Computed values

Task: estimate the DFT (r2SCAN) result for calcium magnesium nitride (CaMg₂N₂) in P-3m1.
Answer: compression modulus 111 GPa

Q: What does DFT (r2SCAN) give for ordered BeSn₀.₅Si₀.₅Sb₂ in I-4?
A: The compression modulus is 57 GPa.

Task: estimate the DFT (r2SCAN) result for NiAs-type beryllium selenide.
Answer: compression modulus 93 GPa
When BeSe (zincblende, F-43m) is measured, the bulk modulus is 92 GPa.

Task: estimate the r2SCAN+rVV10 result for GaTiGe in Cmcm.
Answer: compression modulus 120 GPa

Q: What does DFT (r2SCAN) give for Nb₂CaN₃ in P6₃/mcm?
A: The compression modulus is 249 GPa.

Q: What does DFT (r2SCAN) give for Al₄Zr₂C₅ in R-3m?
A: The compression modulus is 193 GPa.

Task: estimate the DFT (r2SCAN) result for Ga₄Ca₃O₉ in Cmm2.
Answer: compression modulus 104 GPa

Task: estimate the DFT (r2SCAN) result for scheelite-type hafnium silicate.
Answer: compression modulus 257 GPa

Task: estimate the DFT (r2SCAN) result for Ni₅Mn in P4/mmm.
Answer: compression modulus 197 GPa

Task: estimate the DFT (r2SCAN) result for MnNi4 in I4/m.
Answer: compression modulus 188 GPa

Q: What does DFT-PBEsol give for TaLuC₂ in R-3m?
A: The compression modulus is 236 GPa.

Task: estimate the r2SCAN+U result for NiMgRbF₆ in Imma.
Answer: compression modulus 58 GPa